Simulation summary

crystal & case & method & remark & maximum cross-section σ_max of the 1st of 2 O K-edge absorption peaks [Mb] & cross section at the 2nd of 2 maxima in the O K-edge NEXAFS [Mb] \\
\hline
amorphous InGaZnO4 with a low mass density of 5.53 g cm⁻³ & O atom (neighbours In at 2.03 Å (which has 5 O), In at 2.09 Å (6 O), In at 2.16 Å (4 O); 3.35 Å from the defect) at an O vacancy (charge 0; the missing O was bonded to 3 In and 1 Ga; nearest metals In at 1.7 Å, Ga at 1.8 Å, In at 2.4 Å, In at 2.6 Å and Zn at 3.3 Å), 1 eV broadening, energy scale calibrated to ZnO's measured peak & r²SCAN with a full core hole & not checked against measurements; a learned potential made the glass & 1.19 & 0.67 \\